First-principles data

Formula & Space group & Theory & Result \\
\hline
YMnAlS4 & Imma & r2SCAN & energy offset ΔE to the next same-spin valence band 0.00 eV \\
Tl2OsBr6 & I4/mmm & r²SCAN+rVV10 & energy offset ΔE to the next same-spin valence band 0.42 eV \\
trigonal V$_2$RuBaO$_8$ & P$\bar{3}$ & r2SCAN & energy offset ΔE to the next same-spin valence band 0.56 eV \\
trigonal CsEuS$_2$O$_8$ & P$\bar{3}$ & r2SCAN & energy offset ΔE to the next same-spin valence band 0.00 eV; energy offset to the valence-band maximum of the other spin channel 0.25 eV \\
monoclinic V$_8$ZnMg$_3$O$_{16}$ & C2 & r²SCAN+U & energy offset ΔE to the next same-spin valence band 0.00 eV \\
monoclinic USr$_2$K$_3$Te$_6$ & C2/m & r²SCAN+rVV10 & energy offset ΔE to the next same-spin valence band 0.00 eV \\
cubic AmKO$_3$ & Pm$\bar{3}$m & r2SCAN & energy offset ΔE to the next same-spin valence band 0.32 eV \\
monoclinic NpKRb$_2$F$_6$ & P2$_1$/c & r2SCAN & energy offset ΔE to the next same-spin valence band 0.00 eV \\
orthorhombic MnBaO$_2$I & Cmcm & r²SCAN+U+rVV10 & energy offset ΔE to the next same-spin valence band 0.01 eV \\
triclinic Sn$_2$PuTlCl$_8$ & P$\bar{1}$ & r²SCAN+rVV10 & energy offset ΔE to the next same-spin valence band 0.15 eV; energy offset to the valence-band maximum of the other spin channel 1.08 eV \\
cubic TcCs$_2$I$_6$ & Fm$\bar{3}$m & r²SCAN+rVV10 & energy offset ΔE to the next same-spin valence band 0.00 eV \\
Ca2N2At & C2/c & r2SCAN & energy offset ΔE to the next same-spin valence band 0.29 eV \\
triclinic PuRbH$_2$Br$_8$ & P$\bar{1}$ & r²SCAN+rVV10 & energy offset ΔE to the next same-spin valence band 0.00 eV \\
monoclinic RuYCa$_2$O$_6$ & Pc & r2SCAN & energy offset ΔE to the next same-spin valence band 0.00 eV \\
rhombohedral KU$_2$P$_3$O$_{12}$ & R$\bar{3}$c & r²SCAN+U & energy offset ΔE to the next same-spin valence band 0.00 eV; energy offset to the valence-band maximum of the other spin channel 2.09 eV \\
orthorhombic LiCm$_2$HO$_3$ & Immm & r2SCAN & energy offset ΔE to the next same-spin valence band 0.55 eV \\